Q: What does r2SCAN ΔSCF on r2SCAN+rVV10 geometries give for a surface O atom (bonded to H and Zr, and to Si of the adsorbate; 0.9 Å above the adsorbate-free surface's top heavy atom) beside intact adsorbed SiCl4 on ZrO$_{2}$($\bar{1}$11) (monoclinic, hydroxylated, bridging OH at 4.5 nm⁻²) (0.75 nm⁻² coverage) (remark: its lab check passed, but had no case like this; partly dissociated, with a bond stretched by over 18%; a bond of the surface opens)?
A: The core-level O 1s binding energy (from the vacuum level of the adsorbate-free surface, calibrated to one measured line) is 537.26 eV, the core-level O 1s binding-energy shift (relative to the substrate's own line) is 2.60 eV, the initial-state part of the O 1s shift (relative to the substrate's own line) is 1.20 eV and the final-state (screening) part of the O 1s shift (relative to the substrate's own line) is 1.40 eV.

Task: estimate the ωB97M-V/SMD//B3LYP-D4 result for the aqueous oxidation of the Si-Si bond of SiH2F-SiH3 (a cluster model of silicon) by ClO⁻ (3 further explicit waters, etchant at 1 mol/L, an alternative to the lowest path found, multistep oxidation) (remark: this method missed its lab check; only the oxidant's O transfer was searched, and its Cl transfer may be much faster).
Answer: Gibbs energy barrier at 25 °C (largest rise from the reactants or any minimum reached first) 49.5 kJ/mol

Q: What does ωB97M-V/SMD//B3LYP-D4 give for the first intermediate species in the splitting of the Si–O linkage of Si(OH)$_{2}$F–OSi(OH)$_{3}$ (a molecular cluster model of SiO$_{2}$) by HF attack in water (2 further explicit waters, etchant at 1 mol/L, associative path; at this point: adduct)?
A: The Si-O Wiberg bond order (bond to the leaving group) is 0.65, the intrinsic atomic orbital charge on the central Si is 1.96 e and the intrinsic atomic orbital charge on the leaving O is -1.02 e.

Q: What does LC-ωPBE-D3(BJ)/SMD//B3LYP-D4 give for the aqueous reaction Cl2 + Si2H6 → SiH3Cl + SiH3Cl (pure water as a continuum only, non-dissociated solutes at 1 mol/L) (remark: checked against only a few measurements)?
A: The Gibbs energy of reaction at 25 °C is -357.1 kJ/mol.

Q: What does r2SCAN-D4/SMD//B3LYP-D4 give for the breaking of the Al-O bond in a cluster model of Al$_{2}$O$_{3}$, Al(OH)$_{2}$(H$_{2}$O)-OAl(OH)$_{2}$(H$_{2}$O), on reaction with H$_{2}$PO$_{4}$⁻ in the aqueous phase (3 additional explicit water molecules, 1 M etchant, alternative to the lowest pathway found, incoming group binds to the metal first) (remark: this method missed its lab check; the metal has fewer neighbors than in many solids, so may react far more easily than its film; the metal may hold too few waters; ωB97M-V's barriers on metals are below measured ones; forms with a further bridge, which can be much lower, were left out)?
A: The Gibbs energy barrier at 25 °C (largest rise from the reactants or any minimum reached first) is 29.8 kJ/mol.

Q: What does harmonic transition-state theory on RPBE//rev-vdW-DF2 give for the surface dissociation step H$_{2}$(ad) → 2 H(ad) on iridium(111) with a pre-existing chlorine coverage of 7.8 atoms per nm² (supercell area of 1.03 nm²) (remark: the search may have missed a lower arrangement of the layer; no saddle was found on the path)?
A: The log10 of the forward rate constant in s⁻¹ (200 °C) is 11.4, the log10 of the forward rate constant in s⁻¹ (300 °C) is 11.8, the log10 of the forward rate constant in s⁻¹ (400 °C) is 12.0, the log10 of the backward rate constant in s⁻¹ (300 °C, per site at unit coverages) is 10.9 and the log10 of the reaction probability per collision from the gas (300 °C, if the layer doesn't block it) is -4.5.

Q: What does G0W0@ωB97X-D3(BJ)//ωB97X-D3(BJ) give for gaseous V(O)Me (name: methyloxovanadium) (remark: not checked against measurements)?
A: The binding energy of occupied level 1 (counted from the highest, with levels of like energy grouped) is 8.1 eV, the binding energy of occupied level 2 (counted from the highest, with levels of like energy grouped) is 8.5 eV, the binding energy of occupied level 3 (counted from the highest, with levels of like energy grouped) is 9.4 eV, the binding energy of occupied level 4 (counted from the highest, with levels of like energy grouped) is 9.6 eV, the binding energy of occupied level 5 (counted from the highest, with levels of like energy grouped) is 11.9 eV and the binding energy of occupied level 6 (counted from the highest, with levels of like energy grouped) is 12.0 eV.

Q: What does r2SCAN ΔSCF on r2SCAN+rVV10 geometries give for a Cl atom (bonded to Hf, and to Mo of the surface) of intact adsorbed HfCp2Cl2 on p(2×1)-O/Mo(110) (0.5 ML, threefold hollow) (0.89 nm⁻² coverage) (remark: its lab check passed, but had no case like this)?
A: The core-level Cl 2p3/2 binding energy (from the Fermi level, calibrated to one measured line) is 198.80 eV.

Task: estimate the HSE06 result for a C atom (bonded to 3 C at 1.55 to 1.56 Å; 0.5 Å from the defect's centre; 1.5 Å into the 4H-SiC from the interface at the C face (000-1) of 4H-SiC) at a Si vacancy (charge -1; spin moment 1 μB; 1.4 Å into the 4H-SiC from the interface at the C face (000-1) of 4H-SiC) in a stack of SiO2 on the polar faces of 4H-SiC (remark: one small model of the interface; atoms move off their sites).
Answer: intrinsic-atomic-orbital (IAO) charge of C (ground state) -0.03 e

Task: estimate the harmonic transition-state theory on optB88-vdW//rev-vdW-DF2 result for the reaction Al(CH3)2Cl* → Al(CH3)2* + Cl* on Al-terminated Al3Ta(110) precovered with 17.9 Ta per nm² (1.4 nm² cell) (remark: the same calculation in rev-vdW-DF2 missed its lab check on clean surfaces' barriers; no saddle was found on the path; may be too fast, as any rise to the separated fragments isn't counted).
Answer: log10 of the reaction probability per collision from the gas (300 °C) 0.0

Q: What does r2SCAN+rVV10 on rev-vdW-DF2 geometries give for an ordered monolayer of the carboxylic acid C12H24O3 (R-COOH → RCOO* + ½ H2, R = 11-hydroxyundecyl) on clean (110) facet of RuAl (Γ = 5.32 molecules nm⁻², 2/cell) (remark: this kind of calculation missed its lab check; r2SCAN+rVV10's magnetism here may be an artefact; such changes were mostly too negative)?
A: The change in work function on coating is -0.85 eV.

Task: estimate the r2SCAN+rVV10 on r2SCAN geometries result for the recoil ejection of AlCl2 from the surface of rearranged amorphous Al₂O₃ with OH, then modified by replacing OH with Cl (5.4 per nm²) (AlCl₂ recoiling as a unit along the outward normal, bound to the surface by 2 Al–O bonds, its Al initially 1.77 Å below the uppermost atom, 1.11 nm² supercell at 0 K) (remark: not checked against measurements; a learned potential made the glass).
Answer: frozen-atom removal energy (to take neutral AlCl2 far away with every atom frozen) 8.38 eV